First-principles data

According to r2SCAN+rVV10, a surface Al atom (bonded to 7 Al, and to F of the adsorbate; 0.1 Å above the adsorbate-free surface's top heavy atom) beside reacted ClF3 (split into Cl (on Al) and 3 × F (on Al)) on pristine Al(111) (at a coverage of 0.91/nm²) (remark: other products may be lower) has a minimum bond distance r_min(Al–Al) of 2.78 angstrom, a longest Al–Al bond of 2.95 angstrom and an Al–F(ads) bond length of 1.87 angstrom.